Calculated properties

A complex of a C dopant on an O site and a Lu dopant on a Hf site in monoclinic hafnium oxide (P2$_{1}$/c, monoclinic) (charge 0, spin 1/2, on the O site with 3 Hf at a mean 2.08 Å, about C1 symmetry, nucleus: Lu with 6 O at 2.15 to 2.33 Å, part of the defect, 2.86 Å from the atom with the most spin) was studied in DD-PBE0 on HSE06 geometries (remark: the isotropic part lacks core polarization), where its Fermi contact hyperfine coupling of ¹⁷⁵Lu equals -9.91 MHz and its anisotropic ¹⁷⁵Lu hyperfine constant b (A∥ = a + 2b) equals -1.07 MHz.